Computed values

r²SCAN+rVV10 gives a wurtzite-structured AlN(0001) thin film with ruthenium (0001) top and bottom electrodes shorted together (10 cation planes thick, hcp Ru strained to fit the film, abrupt single-domain model, at the interface that the polarization points away from) (remark: not checked against measurements) an interfacial N–Ru contact density (N in the film, Ru in the electrode) of 16.0 per nm², a d_min(N_film–Ru_electrode) of 2.16 Å, an average N–Ru contact length (N in the film, Ru in the electrode) of 2.30 Å, an interfacial Al–Ru contact density (Al in the film, Ru in the electrode) of 20.0 per nm², a d_min(Al_film–Ru_electrode) of 2.76 Å and an average Al–Ru contact length (Al in the film, Ru in the electrode) of 2.96 Å.